Relaxed structures from a DFT study of Cu on Zn's site next to S on O's site in ZnO (P63mc)

They can include metastable forms, forms that only their symmetry keeps from distorting, and reference structures, such as a clean host or a free molecule. Many lattices were held, and may come from another functional. Learned potentials proposed many of the starting structures, and made any amorphous part.

A supercell with the defect (1 Cu, 69 O, 1 S and 69 Zn atoms, charge +2, net moment 1 μB), relaxed in HSE06:
140
Lattice="0 11.2078 -5.2115 8.0885 -8.4059 -5.2115 -8.0885 -8.4059 -5.2115" pbc="T T T"
O 0.047 -3.66 -13.818
O 0.002 -9.389 -13.688
Zn -1.543 -4.648 -13.287
Zn 1.584 -4.701 -13.245
Zn 0.006 -7.53 -13.065
Zn -3.226 -1.858 -13.057
Zn 0.004 -1.846 -13.086
Zn 3.224 -1.862 -13.046
O 1.016 -4.966 -11.27
O 0.001 -13.031 -11.109
O -1.645 -10.303 -11.076
O 1.657 -10.309 -11.08
O 0.008 -7.657 -11.088
O -3.197 -7.459 -11.052
O 3.233 -7.477 -11.071
S -0.606 -4.73 -11.069
O -3.229 -1.831 -11.061
O 3.208 -1.848 -11.052
O -0.014 -1.649 -11.118
O -4.839 0.946 -11.063
O 4.842 0.942 -11.05
O -1.632 1.02 -11.069
O 1.635 0.998 -11.057
Zn 0.016 -14.904 -10.573
Zn -6.484 1.85 -10.482
Zn 6.483 1.85 -10.476
Zn -1.629 -12.158 -10.44
Zn 1.627 -12.158 -10.431
Zn 0.01 -9.491 -10.426
Zn 1.583 -6.743 -10.401
Zn -4.896 -0.884 -10.432
Zn 4.871 -0.902 -10.427
Zn -1.683 -0.792 -10.431
Zn 1.654 -0.826 -10.419
Zn -3.255 1.904 -10.412
Zn 0.006 1.893 -10.414
Zn 3.253 1.903 -10.414
Zn -1.549 -6.786 -10.314
Zn 3.455 -3.582 -10.331
Zn -3.566 -3.515 -10.278
Cu -0.154 -2.972 -9.872
O -1.624 -12.128 -8.462
O 1.629 -12.123 -8.456
O -3.236 -9.332 -8.463
O 0.006 -9.347 -8.454
O 3.234 -9.323 -8.457
O 1.603 -6.535 -8.464
O -6.443 -3.754 -8.48
O 6.443 -3.748 -8.478
O -4.827 -0.96 -8.461
O 4.839 -0.937 -8.45
O -6.473 1.819 -8.496
O 6.497 1.856 -8.481
O -1.617 -6.573 -8.386
O -4.838 -6.536 -8.446
O 4.84 -6.533 -8.447
O -3.215 -3.741 -8.429
O 3.204 -3.735 -8.448
O -1.593 -0.936 -8.449
O 1.599 -0.93 -8.44
O -3.238 1.857 -8.438
O 0.008 1.857 -8.44
O 3.259 1.867 -8.435
O -4.87 4.659 -8.409
O -1.622 4.658 -8.422
O 1.635 4.659 -8.424
O 4.887 4.666 -8.434
O -0.016 -3.672 -8.193
Zn -4.837 -10.279 -7.827
Zn -1.62 -10.261 -7.835
Zn 1.628 -10.263 -7.822
Zn 4.835 -10.272 -7.815
Zn -3.256 -7.494 -7.779
Zn 0.017 -7.505 -7.771
Zn 3.233 -7.471 -7.81
Zn -4.866 -4.692 -7.783
Zn -1.634 -4.72 -7.758
Zn 1.618 -4.698 -7.784
Zn 4.852 -4.68 -7.805
Zn -6.46 -1.887 -7.842
Zn 6.463 -1.883 -7.84
Zn -3.211 -1.846 -7.776
Zn 3.224 -1.846 -7.795
Zn -4.855 0.915 -7.841
Zn 4.881 0.937 -7.829
Zn -1.616 0.955 -7.806
Zn 1.636 0.959 -7.807
Zn -3.238 3.723 -7.833
Zn 0.005 3.729 -7.831
Zn 3.257 3.733 -7.836
Zn -1.623 6.534 -7.821
Zn 1.62 6.535 -7.823
Zn 0.009 -1.725 -7.604
O -0.001 9.308 -5.858
O -6.447 -7.477 -5.848
O 0.01 -7.45 -5.814
O 3.233 -7.45 -5.838
O 6.464 -7.469 -5.833
O -3.239 -7.449 -5.813
O -4.839 -4.675 -5.825
O -1.626 -4.671 -5.8
O 1.621 -4.667 -5.821
O 4.836 -4.669 -5.842
O -3.218 -1.868 -5.823
O 3.226 -1.863 -5.835
O -1.623 0.934 -5.833
O 1.641 0.942 -5.831
O -3.276 3.719 -5.846
O -0.011 3.708 -5.85
O 3.26 3.729 -5.848
O -1.642 6.518 -5.84
O 1.631 6.517 -5.842
O 0.003 -1.831 -5.7
Zn -4.85 -6.531 -5.2
Zn -1.614 -6.537 -5.187
Zn 1.624 -6.526 -5.187
Zn 4.845 -6.527 -5.229
Zn -3.234 -3.732 -5.185
Zn -0.001 -3.743 -5.195
Zn 3.229 -3.728 -5.201
Zn -4.848 -0.952 -5.217
Zn 4.852 -0.95 -5.224
Zn 1.651 -0.906 -5.153
Zn -3.244 1.849 -5.204
Zn 0.005 1.847 -5.203
Zn 3.263 1.856 -5.201
Zn 1.577 4.65 -5.238
Zn -1.608 4.651 -5.237
Zn -0.008 7.444 -5.238
Zn -1.644 -0.909 -5.144
O -0.001 -3.752 -3.219
O -3.245 -3.737 -3.213
O 3.24 -3.742 -3.227
O -1.63 -0.927 -3.186
O 1.629 -0.932 -3.195
O 0 1.867 -3.226
Zn -0.003 3.757 -2.658
Zn -0.001 -1.879 -2.626
Zn -1.628 0.945 -2.605
Zn 1.628 0.94 -2.616
